Computed values

r²SCAN+rVV10//rev-vdW-DF2 gives Si(CH3)3(N(C(CH3)(NCH3))(CH3)) adsorbed on Ru(0001) (remark: the same calculation in rev-vdW-DF2 missed its lab check) an adsorption energy E_ads (negative = bound) of -2.45 eV and a formation energy referenced to gas-phase CH4, NH3, SiH4 and H2 of 3.14 eV. PBE0-D3(BJ) gives gaseous MoH(NMe2)3 (remark: a ground state's spin is unsure) a permanent electric dipole moment of 1.93 D, an ε_HOMO of -5.58 eV, a calculated ε_LUMO − ε_HOMO of 4.51 eV, a zero-point energy (ZPE) of 655.0 kJ mol⁻¹, a standard molar entropy S°_m(298 K) of 542 J/(mol K) and a strongest infrared absorption peak, harmonic wavenumber of 2970 1/cm. ωB97M(2)//PBE0-D3(BJ) predicts that the gas-phase reaction ScBr3 → ScBr2 + Br (remark: not checked against measurements) has an enthalpy change for the reaction at 298 K of 426.7 kJ mol⁻¹. RPBE//rev-vdW-DF2 gives Rh(cyclo[CCHCHCHCH])(CH2CHCHCH2) on Rh(211) (remark: the same calculation in rev-vdW-DF2 missed its lab check) a formation energy relative to Rh(s), CH4(g) and H2(g) of 9.93 eV. CCSD(T)//ωB97X-D3(BJ) predicts that gaseous nBu (name: butyl radical) (remark: not checked against measurements) has a vertical IE of 8.32 eV and an adiabatic ionization energy (rearranged cation) of 7.13 eV. r²SCAN gives an O atom (bonded to 1 In and 3 Zn; 3.24 Å from the defect) at an O vacancy (charge 0; the missing O was bonded to 2 Ga and 1 Zn; nearest metals Zn at 1.6 Å, Ga at 1.8 Å, Ga at 1.8 Å, Zn at 3.2 Å and In at 3.4 Å) in a-InGaZnO4 model prepared by cooling at 270 K/ps (remark: not checked against measurements; a learned potential made the glass; with the core hole its sign may differ) an initial-state O 1s core-level binding energy shift relative to the O average in the defect-free film of 0.38 eV and an initial-state O 1s core-level binding energy shift relative to the same atom in the defect-free structure of 0.06 eV. ωB97M-V/SMD//B3LYP-D4 with no outer waters predicts that [MoOCl(OH)2(H2O)2] in aqueous solution (distorted octahedral, doublet) has an ε_HOMO of -9.104 eV, a lowest unoccupied MO energy (orbital may be spatially diffuse) of -0.309 eV, an implicit solvation energy of -132.1 kJ mol⁻¹ and an electric dipole moment (μ) of 10.57 D. HSE06 gives interstitial H next to interstitial N in wurtzite AlN (P63mc) (charge +1, spin 1/2, about C1 symmetry, nucleus: N with 4 Al at 1.85 to 1.90 Å, 2.77 Å from the atom with the most spin) an atomic p spin population ρ_p (PAW sphere) of 0.016 electrons. r²SCAN on r²SCAN+rVV10 geometries gives a surface O atom (bonded to H and Si, and to Al of the adsorbate; 0.1 Å below the adsorbate-free surface's top heavy atom) beside the adsorbed product of the step O-AlMe(OiPr)* + O3 → O-AlMe(OCMe2-OOOH)* (earlier: AlMe2(OiPr) monomer binds at O-H and loses Me as CH4) on (101)-oriented α-cristobalite SiO2 with a single-silanol surface concentration of 4.9 × 10¹⁴ cm⁻² (coverage 0.61 per nm²) (remark: the product may have lower forms) a Bader charge on O in the ground state of -1.54 e and a Bader charge of O with the core hole (hole charge included) of -0.96 e. rev-vdW-DF2 gives adsorbed PF3 on the Ni-terminated (100) surface of δ-Ni2Si (axis convention b < a < c) (remark: this method missed its lab check on binding energies) a harmonic Gibbs free energy of adsorption at 10 Pa and 200 °C of -0.37 eV, a harmonic Gibbs free energy of adsorption at 10 Pa and 300 °C of -0.13 eV and a harmonic Gibbs free energy of adsorption at 10 Pa and 400 °C of 0.12 eV. rev-vdW-DF2 gives the surface reaction CHOH(ad) → CH(ad) + OH(ad) on Si-terminated TiSi2(021) (C49 phase, axis order a < c < b) (remark: this method missed its lab check) an energy barrier for the surface reaction from the adsorbed initial state of 0.66 eV. r²SCAN molecular dynamics predicts that one impact of a neutral 15 eV He atom on bare W(100) (incident along the normal, on a line that passes 1.65 Å from W at the top and 1.80 Å from W at the top, slab at 0 K) (remark: not checked against measurements; one trajectory, not a mean) has a number of ruptured substrate bonds in the final configuration of 0.00. r²SCAN predicts that Ni in an interstitial position in YAl3N4 (Cm) (an ordered alloy) has a net atomic charge of Ni from Bader analysis, defect charge state +3 of 0.84 e, a net atomic charge of Ni from Bader analysis, defect charge state +2 of 0.75 e, a net atomic charge of Ni from Bader analysis, defect charge state +1 of 0.32 e and a net atomic charge of Ni from Bader analysis, defect charge state 0 of -0.27 e. PBEsol ΔSCF on r²SCAN+rVV10 geometries gives a surface Si atom (bonded to 3 Co and 2 Si, and to N and Sn of the adsorbate; 0.1 Å above the adsorbate-free surface's top heavy atom) beside reacted Sn(NMe2)4 (split into C6H18N3Sn (on Co and Si) and C2H6N (on Si)) on adsorbate-free CoSi2(111) cut to expose an intact Si-Co-Si sandwich layer (coverage 0.91 per nm²) (remark: its lab check passed, but had no case like this; other products may be lower) a BE(Si 2p3/2) relative to the Fermi edge with single-line experimental calibration of 99.68 eV and a silicon 2p3/2 core-electron binding energy shift (ΔCEBE) from the same level in the substrate of 0.10 eV. ωB97X-D3(BJ) predicts that gaseous Fe(CO)(NO) (name: carbonyl(nitrosyl)iron) has a Hirshfeld partial charge on iron of 0.28 e, a CO ligand charge (Hirshfeld) of -0.04 e, a Hirshfeld charge on the nitrosyl ligand of -0.24 e, a Hirshfeld spin density on Fe of 2.54, a carbonyl ligand Hirshfeld spin population of -0.14 and a Hirshfeld spin population on the nitrosyl ligand of -1.40. rev-vdW-DF2 predicts that B2 adsorbed on Si-terminated tetragonal WSi2(112) (remark: this method missed its lab check) has a ΔE_f [BH3(g)/H2(g) reference] of -1.21 eV.